First-principles data

Formula & Space group & Functional & Longitudinal e_max [C/m2] & Maximum longitudinal piezoelectric strain constant [pC/N] & Maximum shear piezoelectric coefficient d [pC/N] & abs(dh) [pC/N] & Maximum g33 over all directions [mV m/N] & max. coupling kt² [%] \\
\hline
monoclinic MgS2Zn & Cm & r2SCAN & 0.28 & 3.7 & 7.0 & 0.0 & 54.7 & 1.0 \\